Calculated properties

methylated amorphous SiO2 (a model of SiOCH), with 2.8 Si-CH3 and 1.4 OH per nm², reaction O-H* + EtI → O-C2H5* + HI (EtI = iodoethane), 1.45 nm² cell, gas at 10 Pa by transition-state theory on r2SCAN+rVV10 (remark: this method missed its lab check on sticking probabilities; one patch of a glass that a learned potential made; the slab may have a lower form) → log10 of the net rate per site in s⁻¹, ignoring competing reactions (150 °C) -18.1, log10 of the net rate per site in s⁻¹, ignoring competing reactions (250 °C) -14.5, log10 of the net rate per site in s⁻¹, ignoring competing reactions (350 °C) -12.1, log10 of the net rate per site in s⁻¹, ignoring competing reactions (450 °C) -10.3
tungsten silicide (I4/mmm, No. 139), free-standing (110) slab, 0.68 nm thick,, 3-atomic-layer slab, ordered N adsorption on the top side at a coverage of 5.6 × 10¹⁴ atoms/cm², conduction along [11̄0] at 300 K by RPBE on rescaled r2SCAN geometries (remark: not checked against measurements) → ballistic conductance per width (Fermi level shifted by -0.2 eV) 5.16 G₀/nm, ballistic conductance per width (Fermi level shifted by -0.1 eV) 5.28 G₀/nm, ballistic conductance per width (Fermi level shifted by +0.1 eV) 5.47 G₀/nm, ballistic conductance per width (Fermi level shifted by +0.2 eV) 4.79 G₀/nm
gaseous TiCp(OMe)2, name: (cyclopentadienyl)dimethoxotitanium by ωB97X-D3(BJ) → zero-point energy 4.593 eV
β-Si3N4 (P63/m), As on Si's site, net spin 1 μB at charge 0 and 0 μB at charge -1, in a metastable form at charge 0 by HISS (remark: it has rearranged away from the named sites; one charge is never the lowest (negative U); such values missed their lab check) → vertical emission energy if radiative (electron capture at charge 0) 3.31 eV, vertical photoionization energy (electron release from charge -1) 5.35 eV, vertical emission energy if radiative (hole capture at charge -1) 1.28 eV, vertical photoionization energy (hole release from charge 0) 3.31 eV